reactant complex (RC) for the ligand-exchange reaction RhHF5 + AlH3 → RhH2F4 + AlH2F in the gas phase, spin multiplicity 4; ωB97X-D3(BJ); F–Al distance for the extra bond between the two reactants: 1.91 Å; Mayer bond order (MBO) of the additional F–Al bond linking the reactants: 0.46; net charge of the first reactant fragment from Hirshfeld population analysis: -0.11 e; net spin population (α − β) on the first reactant moiety: 2.03